Formula	Space group	System	Method	Remark	Result
Ti4MnTe4	I4/m	-	PBEsol	-	net magnetization 0.2 μ_B/atom
cesium dibromoiodate(I) (CsIBr2)	#166	(10-10) surface plane, film thickness 7.4 Å	HSE06	-	ionization energy 6.6 eV
Li2ZnSiS4 (100)	#82	film thickness 5.5 Å	HISS	-	conduction band minimum below the vacuum level 2.6 eV
Sr3Ni3Ga4 (11-20)	#160	film thickness 20.5 Å	r²SCAN	-	surface energy σ 1.1 J/m2
Sr2PrSbO6	#14	Vac_Pr^{0}, 40 atoms per supercell	PBEsol	-	average nearest-neighbor outward relaxation at the defect site 0.075 Å; max. displacement of host atoms 0.469 Å
Ti6CoSe2	#157	Co_Ti^{0} (12-fold site), 27 atoms per supercell	PBEsol	-	N(E) within ~0.4 eV of EF 0.823 states/eV per atom
Fe2PtPdNi8	P4/mmm	neutral Ni vacancy (site 3 of 3), 48-atom cell	r²SCAN	-	N(E) within ~0.4 eV of EF 0.769 states/eV per atom; spin polarization near EF -56.45 %; total spin moment per cell 49.5 μ_B; largest local magnetic moment (spin contribution) 3.261 μ_B
In2GaBSb4	#25	Ga_In^{0}, 32 atoms per supercell	r²SCAN	-	N(E) within ~0.4 eV of EF 0.057 states/eV per atom
Ge7C	#44	Vac_Ge^{0} (site 1 of 7), 32 atoms per supercell	PBEsol	-	calculated ε(lowest unoccupied) − ε(highest occupied) 0.000 eV
Zr4MoIn3	#123	Ta_Zr (13-fold site), 1 out of 16	HSE06	-	N(E) within ~0.4 eV of EF 0.493 states/eV per atom
Y3Sc2InN6 (010)	#65	film thickness 14.2 Å	PBEsol	-	surface energy σ 1.1 J/m2
C2N2H5Cl	#36	-	TASK	doubtful	directional harmonic mean hole mass ⟨1/mh*⟩⁻¹ 7.902 m_e
NbNi2Al	#194	Cd_Al, 1 out of 8	LDA	doubtful: the average over energy may be far from the value at the Fermi level itself, and can even change the other way	N(E) within ~0.4 eV of EF 0.602 states/eV per atom
karelianite (vanadium trioxide)	-	(11-20) surface plane, film thickness 9.5 Å	r²SCAN	-	net magnetization 0.8 μ_B/atom
MnSnSb2O8	#65	O_i^{0}, relative to the pure elements, supercell of 24 atoms	r²SCAN+rVV10	not the ground state	E_f 2.3 eV
Ge2Si7C (11-20)	#160	film thickness 3.7 Å	r²SCAN	-	ionization energy 4.9 eV